Computed values

tetragonal zircon bismuth vanadium tetraoxide [I4$_1$/amd], p-type conduction
functional: HSE06 with spin–orbit coupling
Seebeck coefficient at 600 K and a carrier concentration of 1e+18 cm⁻³: 647 μV/K
Seebeck coefficient at 600 K and a carrier concentration of 1e+19 cm⁻³: 450 μV/K
Seebeck coefficient at 600 K and a carrier concentration of 1e+20 cm⁻³: 258 μV/K
Seebeck coefficient at 600 K and a carrier concentration of 1e+21 cm⁻³: 105 μV/K

Ba1 Mg1 O6 Sr1 Te1 [F-43m]
functional: r²SCAN
mean static relative permittivity ε$_s$: 17.3
mean polar optical phonon energy: 55 meV
mean energy of the phonon modes ⟨E$_{ph}$⟩: 41 meV

Co1 S3 Sb1 [Pnma]
functional: r²SCAN
rms displacement u$_{rms}$ of Co along [100] at T = 298 K: 0.078 angstrom
rms displacement of Co along the b axis at 298 K: 0.068 angstrom
Co c-axis RMS displacement at 298 K: 0.080 angstrom
rms displacement u$_{rms}$ of Sb along [100] at T = 298 K: 0.110 angstrom
rms displacement of Sb along the b axis at 298 K: 0.089 angstrom
Sb c-axis RMS displacement at 298 K: 0.152 angstrom

O1 Sc1 Se2 Y1 [P4/nmm]
functional: r²SCAN
remark: may be too low, without LO-TO splitting
highest phonon frequency ω$_{max}$: 605 1/cm